Simulation summary

Within PBEsol, the band of the umbrella of CH3 bonded to Ge (one mode per cell) at the reacting site after the step SiH3CH3(g) → SiH3* + CH3* (at the two atoms of one dimer (bare Ge and bare Ge)) on Si(001)-(2×1) surface terminated with hydrogen except at the reaction site (2.4 nm² per periodic cell) (remark: not checked against measurements; the product may have lower forms) is found to have an integrated IR absorption intensity per cell, polarised along the surface normal of 3.1 km/mol.

Within PBEsol, the band of the bend of CH bonded to two C and Ru (mixed with the bend of NH bonded to C and Ru; C-C stretch of CH bonded to two C and Ru; the 7th highest in wavenumber of 7 such; 5 modes per cell) at the reacting site after the step aniline → NHPh* + H* (aniline dissociates at a bond to H) on Ru(0001) with no preadsorbed species (1.0 nm² per periodic cell) (remark: not checked against measurements; the product may have lower forms) is found to have an integrated IR absorption intensity per cell, polarised along the surface normal of 51 km/mol.

The band of the bend of CH bonded to two C and Hf (mixed with the C-C stretch of CH bonded to two C and Hf; the 3rd highest in wavenumber of 5 such; 2 modes per cell) at the reacting site after the step O-H* + Hf(MeCp)2Me(OMe) → O-Hf(MeCp)2(OMe)* + CH4 on hydroxylated (101) face of α-cristobalite SiO2 with 4.9 OH nm⁻² present as single silanols (1.6 nm² per periodic cell) was studied in rev-vdW-DF2 (remark: not checked against measurements; the product may have lower forms), where its integrated IR absorption intensity per cell, polarised along the surface normal equals 2.0 km/mol.

The band of the skeletal bend at C bonded to three C and Hf (mixed with the C-C stretch of CH3 bonded to C; skeletal bend at CH bonded to two C and Hf; the higher in wavenumber of 2 such; 4 modes per cell) at the reacting site after the step N-H* + Hf(MeCp)2Me(OMe) → N-Hf(MeCp)2(OMe)* + CH4 on (0001)-oriented β-Si3N4 with 6.0 NH2 and 6.0 NH surface species per nm² (1.5 nm² per periodic cell) was studied in r2SCAN+rVV10 (remark: not checked against measurements; the product may have lower forms; less sure, as it couples to atoms that were held), where its integrated IR absorption intensity per cell, polarised along the surface normal equals 1.1 km/mol.

Within rev-vdW-DF2, the band of the bend of NH bonded to three Al (the highest in wavenumber of 3 such; one mode per cell) at the reacting site after the step N-H* + HfCl4 → N-HfCl3* + HCl on (10-10) face of AlN whose topmost Al atoms each carry one NH2 and whose topmost N atoms each carry one H (0.9 nm² per periodic cell) (remark: not checked against measurements; the product may have lower forms) is found to have an integrated IR absorption intensity per cell, polarised along the surface normal of 0.1 km/mol.

Within PBEsol, the band of the skeletal bend at N bonded to two C and Hf (mixed with the torsion of CH3 bonded to C; skeletal bend at Hf bonded to Ge and three N; the 3rd highest in wavenumber of 3 such; one mode per cell) at the reacting site after the step Ge-H* + Hf(NEtMe)4 → Ge-Hf(NEtMe)3* + HNEtMe on H-passivated Ge(100)-2×1 surface made up of H–Ge–Ge–H dimers (1.3 nm² per periodic cell) (remark: not checked against measurements; the product may have lower forms) is found to have an integrated IR absorption intensity per cell, polarised along the surface normal of 0.0 km/mol.

The band of the O-H stretch of OH bonded to two Hf (one mode per cell) at the reacting site before the step O-H* + O-HfCl3* → (O)2HfCl2* + HCl (earlier: HfCl4 binds at O-H and loses Cl as HCl) on hydroxylated monoclinic HfO2(-111), with 2.3 terminal OH and 2.3 bridging OH per nm² (1.3 nm² cell) was studied in rev-vdW-DF2 (remark: not checked against measurements), where its integrated IR absorption intensity per cell, polarised along the surface normal equals 1.1 km/mol.

The band of the bend of OH bonded to two Al (the 3rd highest in wavenumber of 4 such; 2 modes per cell) at the reacting site before the step O-H* + SiMe3Cl → O-SiMe3* + HCl on hydroxyl-terminated α-Al2O3(0001) (15.3 μ-OH/nm²) (1.4 nm² per periodic cell) was studied in HSE06-D3(BJ) (remark: not checked against measurements; less sure, as it couples to atoms that were held), where its integrated IR absorption intensity per cell, polarised along the surface normal equals 4.5 km/mol.